First-principles data

| formula | symmetry | functional | density [g/cm³] | mean distance to the nearest neighbour [Å] | lattice constant a [Å] | lattice constant b [Å] | lattice constant c [Å] | mean distance from the V site to its 6 nearest neighbours [Å] |
|---|---|---|---|---|---|---|---|---|
| ordered VS$_{0.5}$Se$_{1.5}$ | Pmn2$_{1}$ | r2SCAN+rVV10 | 5.108 | 2.402 | 3.335 | 5.919 | 12.21 | 2.463 |